Ti2Dy2O5Se2 in I4/mmm | r²SCAN | hole effective mass in the ab plane 0.47 m_0